Simulation summary

Formula & Symmetry & System & Functional & Remark & Result & expt. \\
\hline
Sc5Ni & P-1 & - & r2SCAN meta-GGA & - & lattice constant a 3.315 Å; length of lattice vector b 5.799 Å; unit-cell parameter c 7.666 Å; D$_{calc}$ 3.595 g/cc; mean NN distance 2.794 Å; mean Ni–neighbor distance (8 nearest neighbors) 2.744 Å & - \\
LaCrOSe$_2$ & C2/m & Pt substituting for Cr (12-fold site), on 1 of 6 sublattice sites & DFT (PBEsol) & - & lattice constant a 11.63 Å; length of lattice vector b 3.874 Å; unit-cell parameter c 8.215 Å; average distance from the impurity site to the 2 nearest atoms 2.040 Å; change in average atomic volume 0.790 % & - \\
CaNi$_4$O$_8$ & R-3m & Cl substituting for O (site 1 of 2), on 1 of 16 sublattice sites & r2SCAN meta-GGA & - & lattice constant a 5.703 Å; unit-cell parameter c 16.60 Å; average distance from the impurity site to the 3 nearest atoms 2.488 Å; change in average atomic volume 0.651 % & - \\
Sc3TaCo4 & P4/mmm & Ru substituting for Co (8-fold site), 1 in 16 & DFT (PBEsol) & - & lattice constant a 3.074 Å; unit-cell parameter c 12.38 Å; average distance from the impurity site to the 8 nearest atoms 2.682 Å; change in average atomic volume 0.430 % & - \\
MgAuBiTe3 & P21/m & - & DFT (PBEsol) & - & lattice constant a 8.502 Å; length of lattice vector b 4.392 Å; unit-cell parameter c 9.369 Å; D$_{calc}$ 7.823 g/cc; mean NN distance 2.852 Å; ∠(a, c) of the conventional cell 99.43 degrees & - \\
hexagonal cadmium(II) telluride & - & - & r2SCAN meta-GGA & - & lattice constant a 4.636 Å; unit-cell parameter c 7.601 Å & a = 4.57, c = 7.47 Å (hexagonal) \\
GaAl2P3 & P21 & Pb substituting for Ga, 1 in 4 & r2SCAN meta-GGA & - & lattice constant a 3.912 Å; length of lattice vector b 6.399 Å; unit-cell parameter c 10.33 Å; average distance from the impurity site to the 4 nearest atoms 2.650 Å; change in average atomic volume 3.504 % & - \\
matlockite-type calcium hydride chloride & - & - & HSE06 hybrid DFT & - & lattice constant a 3.799 Å; unit-cell parameter c 7.056 Å & a = 3.843, c = 6.847 Å (PbFCl type) \\
Ti$_6$Co$_5$Cu & Immm & Pt substituting for Co (site 2 of 3), on 1 of 10 sublattice sites & r2SCAN meta-GGA & - & lattice constant a 4.267 Å; length of lattice vector b 6.031 Å; unit-cell parameter c 12.82 Å; average distance from the impurity site to the 8 nearest atoms 2.680 Å; change in average atomic volume 1.587 % & - \\
Mn$_5$FeGe$_3$ & P6$_3$/mcm & - & DFT (PBEsol) & - & lattice constant a 7.131 Å; unit-cell parameter c 4.956 Å & - \\
ZnSiPAs & I2$_1$2$_1$2$_1$ & Bi substituting for P, on 1 of 8 sublattice sites & r2SCAN meta-GGA & - & lattice constant a 5.538 Å; length of lattice vector b 5.561 Å; unit-cell parameter c 10.79 Å; average distance from the impurity site to the 4 nearest atoms 2.602 Å; change in average atomic volume 3.053 % & - \\
Ba₂EuTaO₆ & I4/m & S-on-O substitution (SO) (6-fold site), 1 out of 18 & DFT (PBEsol) & - & lattice constant a 5.959 Å; unit-cell parameter c 8.856 Å; mean dopant–nearest-neighbour distance 2.460 Å; change in average atomic volume 3.757 % & - \\
Hf$_2$Ta$_3$Nb$_2$C$_7$ & I4mm & - & r2SCAN meta-GGA & - & lattice constant a 3.193 Å; unit-cell parameter c 31.60 Å & - \\
TiNiGe & P-62m & Zn substituting for Ni, x_Zn = 16.7% & r2SCAN meta-GGA & - & lattice constant a 6.240 Å; unit-cell parameter c 3.736 Å; average distance from the impurity site to the 12 nearest atoms 2.728 Å; change in average atomic volume 1.786 % & - \\
Cd$_2$Zn$_4$SeTe$_5$ & P3m1 & - & r2SCAN meta-GGA & - & lattice constant a 4.366 Å; unit-cell parameter c 21.59 Å & - \\
pilsenite (Bi$_4$Te$_3$) & R-3m & Lu substituting for Bi (3-fold site), on 1 of 16 sublattice sites & r2SCAN meta-GGA & - & lattice constant a 4.483 Å; unit-cell parameter c 42.43 Å; average distance from the impurity site to the 3 nearest atoms 3.125 Å; change in average atomic volume -2.161 % & - \\
Si$_6$CGe$_5$ & C2 & Sn substituting for Si (site 2 of 3), on 1 of 24 sublattice sites & r2SCAN meta-GGA & - & lattice constant a 11.94 Å; length of lattice vector b 5.359 Å; unit-cell parameter c 7.599 Å; mean dopant–nearest-neighbour distance 2.278 Å; change in average atomic volume 1.389 % & - \\
PdAl$_4$Si & R-3m & Zn substituting for Al (4-fold site), on 1 of 16 sublattice sites & r2SCAN meta-GGA & - & lattice constant a 4.204 Å; unit-cell parameter c 20.48 Å; average distance from the impurity site to the 4 nearest atoms 2.583 Å; change in average atomic volume -0.158 % & - \\
Sc$_4$ZrRh & C2/m & - & r2SCAN meta-GGA & - & lattice constant a 11.02 Å; length of lattice vector b 3.352 Å; unit-cell parameter c 7.561 Å; D$_{calc}$ 4.761 g/cc; mean NN distance 2.823 Å; ∠(a, c) of the conventional cell 110.9 degrees & - \\
Bi$_3$Te$_2$S & P-3m1 & Al substituting for Bi (next to 3 S), on 1 of 18 sublattice sites & r2SCAN+D3(BJ) & - & lattice constant a 4.306 Å; unit-cell parameter c 23.98 Å; average distance from the impurity site to the 3 nearest atoms 2.233 Å; change in average atomic volume -0.046 % & - \\
Cd2Zn3Se2Te3 & Cm & I substituting for Se (next to 2 Cd and 2 Zn), 1 in 6 & r2SCAN meta-GGA & - & lattice constant a 14.44 Å; length of lattice vector b 4.374 Å; unit-cell parameter c 10.70 Å; average distance from the impurity site to the 4 nearest atoms 2.959 Å; change in average atomic volume 3.454 % & - \\
Sr$_2$RuTlO$_6$ & C2/m & Ba substituting for Sr, on 1 of 6 sublattice sites & r2SCAN meta-GGA & not the ground state & lattice constant a 9.962 Å; length of lattice vector b 5.799 Å; unit-cell parameter c 5.840 Å; average distance from the impurity site to the 5 nearest atoms 2.759 Å; change in average atomic volume 1.074 % & - \\
In$_6$Ga$_2$PtO$_8$ & Fm-3m & Zn substituting for Ga, on 1 of 4 sublattice sites & r2SCAN meta-GGA & - & lattice constant a 10.04 Å; average distance from the impurity site to the 4 nearest atoms 2.012 Å; change in average atomic volume 0.334 % & - \\
Sn$_4$Si$_3$Ge$_5$ & P3m1 & - & r2SCAN meta-GGA & - & lattice constant a 4.191 Å; unit-cell parameter c 20.51 Å & - \\
Pd$_5$InGe & P4/mmm & Li substituting for Pd (12-fold site), on 1 of 20 sublattice sites & r2SCAN meta-GGA & - & lattice constant a 4.028 Å; unit-cell parameter c 6.932 Å; average distance from the impurity site to the 12 nearest atoms 2.830 Å; change in average atomic volume -0.237 % & - \\
HfTaVSi$_6$ & P2 & Ga substituting for Si (next to 1 Hf, 5 Si, 1 Ta and 3 V), on 1 of 24 sublattice sites & r2SCAN meta-GGA & - & lattice constant a 4.739 Å; length of lattice vector b 6.569 Å; unit-cell parameter c 4.784 Å; average distance from the impurity site to the 10 nearest atoms 2.708 Å; change in average atomic volume 0.580 % & - \\
BaPdZnSb$_2$ & Cmme & - & r2SCAN meta-GGA & - & lattice constant a 6.790 Å; length of lattice vector b 6.802 Å; unit-cell parameter c 10.96 Å & - \\
Cu$_2$Al$_5$ & R-3m & In substituting for Al (next to 12 Al), on 1 of 35 sublattice sites & r2SCAN meta-GGA & - & lattice constant a 2.799 Å; unit-cell parameter c 45.38 Å; average distance from the impurity site to the 12 nearest atoms 2.883 Å; change in average atomic volume 1.325 % & - \\
TaMoCN & P-3m1 & - & r2SCAN meta-GGA & - & lattice constant a 2.935 Å; unit-cell parameter c 11.53 Å & - \\
LaAg$_2$Al$_3$ & P6/mmm & Hf substituting for La, on 1 of 9 sublattice sites & r2SCAN meta-GGA & - & lattice constant a 5.567 Å; unit-cell parameter c 4.392 Å; average distance from the impurity site to the 18 nearest atoms 3.417 Å; change in average atomic volume -0.981 % & - \\
V$_2$CuAl & P4/mmm & - & r2SCAN meta-GGA & - & lattice constant a 3.544 Å; unit-cell parameter c 4.161 Å & - \\
Zr$_4$CN$_3$ & P4/mmm & - & r2SCAN meta-GGA & - & lattice constant a 3.264 Å; unit-cell parameter c 9.245 Å & - \\